According to HSE, ScPdIn5 [P4/mmm] has a ΔH_f of -0.44 eV/atom.
According to SCAN+rVV10, Ru3Ta5 [Cmmm, orthorhombic] has a ΔH_f of -0.38 eV/atom.
According to r2SCAN+D3(BJ)-ATM, AlAsInP [R3m, rhombohedral] has a ΔH_f of -0.49 eV/atom.
At the r²SCAN level, ordered InBr0.25Cl0.75 [Cm, monoclinic] shows a ΔH_f of -0.94 eV/atom.
According to GGA-PBEsol, Zn5S4Te [Imm2] has a ΔH_f of -0.71 eV/atom.
At the RPA@r2SCAN level, B2CTa2W [Amm2, orthorhombic] shows a ΔH_f of 0.04 eV/atom.
According to r2SCAN+D3(BJ), AgGaP2Se2S4 [P1] has a ΔH_f of -0.40 eV/atom.
According to GAM, ordered Hf0.25Ti0.75O2 [P2/m, monoclinic] has a ΔH_f of -2.67 eV/atom.
At the optPBE-vdW level, Pd3Pt2AuIn6 [Immm] shows a ΔH_f of -0.36 eV/atom.
According to RPA@r2SCAN, FNa2NbO3 [I4mm, tetragonal] has a ΔH_f of -2.68 eV/atom.
According to rVV10, GaH5Sr [P21, monoclinic] (remark: doubtful: it includes the strain energy of another functional's geometry) has a ΔH_f of -0.29 eV/atom.
According to WC, YIrZn [Cmcm] (remark: doubtful: it includes the strain energy of another functional's geometry) has a ΔH_f of -0.67 eV/atom.